NbV2B6 (space group P6/mmm); PET-OMAD-S (machine-learned potential); bulk elastic modulus: 254 GPa
BeCuAgSiS4 (space group I-4); BEEF-vdW; bulk elastic modulus: 72 GPa
HfVW (space group P4/nmm); DFT-PBEsol; bulk elastic modulus: 171 GPa
Li2SrBr4 (space group C2/m); PET-OMAD-S (machine-learned potential); bulk elastic modulus: 12 GPa
InB2N2P (space group I-4m2); DFT-PBEsol; bulk elastic modulus: 189 GPa
Ba2AgCuAl6 (space group R-3m); DFT-PBEsol; bulk elastic modulus: 56 GPa
ordered Hf0.5Zr1.5ZnN (space group Cm); DFT-PBEsol; bulk elastic modulus: 136 GPa
ordered Ba0.5Sr0.5MoO4 (space group I-4m2); LDA+U; bulk elastic modulus: 70 GPa